Task: estimate the PET-OMat-S (machine-learned potential) result for In substituting for Sn (next to 3 Ge and 1 Si) in Sn2SiGe3 (P3m1) (1 in 8).
Answer: ΔE_sub 0.35 eV